DFT results

- hexagonal Mg14MnBi in P-6m2, No. 187, substitutional Cd on the Mg site (CdMg) (next to 2 Bi and 10 Mg), 1 of 42 replaced: GGA-PBEsol electronic density of states near the Fermi level (within about 0.4 eV) 0.485 states/eV per atom, spin polarisation in the vicinity of the Fermi level -21.91 %, net spin magnetic moment per cell 10.22 μ_B, highest spin magnetic moment among all atomic sites 3.788 μ_B
- half-Heusler TiRhSb (110) surface, 10.7 Å thick: r²SCAN electron affinity 4.1 eV
- W2S3Se in P21/m, sheet, 2 layers: DFT-LDA ionization potential 5.2 eV
- In2PAs in P-6m2, (11-20) surface, 5.8 Å film: PBEsol+D3(BJ) calculated VBM–CBM gap 0.0 eV